Computed values

CoMn₇ (I4/mmm) | SevenNet-0 (machine-learned potential) | B0 248 GPa
W3Pb (Pm-3n), +0.5% biaxial strain in the (111) plane | GGA-PBEsol | reflectance (589 nm) 56.42 % | refractive index n (λ = 589 nm) 4.606 | extinction coefficient at 589 nm 3.293 | refractive index n (λ = 193 nm) 2.133 | extinction coefficient at 193 nm 2.435
Br₄Cs₂F₂Pb (I4/mmm), at the lattice parameters of Cs₂PbF₂Cl₄ | r²SCAN (remark: doubtful) | directionally averaged hole effective mass (harmonic mean) 0.863 m₀
Al₆TiW (C2/m), +1% [100] uniaxial strain | WC | mean density of states in a window of roughly ±0.2 eV centred on EF 0.238 states/eV per atom
In₆Rh₄Sc₃Zr₃ (Amm2), 4 GPa | WC | mean density of states in a window of roughly ±0.4 eV centred on EF 0.585 states/eV per atom
Cu₆Ta₇ (R3̄m), biaxially strained by +1% in the (0001) plane | PET-MAD-S 1.6 (machine-learned potential) | energy relative to the unstrained structure 3.381 meV per atom | average of the two in-plane principal stresses (tension taken as positive) 3.521 GPa
CuLa₂Ni₄Si₃ (P4̄m2), under biaxial strain of -1.5% in the (110) plane, other dimensions fixed | r²SCAN | reflectance (589 nm) 52.46 % | refractive index n (λ = 589 nm) 2.670 | extinction coefficient at 589 nm 2.999 | refractive index n (λ = 193 nm) 1.691 | extinction coefficient at 193 nm 2.013
AlNb₂Ti (P4₂/mmc) | HISS | mean atomic volume 17 Å^3/atom